Calculated properties

rock-salt SrSe [Fm-3m] by PBE0@PBE -> calculated E<sub>g</sub> 3.77 eV; vs experiment: band gap 3.81 eV (NaCl structure, 2 K, indirect, X-Gamma)
KF [Fm-3m] by hybrid DFT (HSE06) -> calculated E<sub>g</sub> 8.36 eV; vs experiment: band gap 11.0 eV (NaCl structure, approximate value)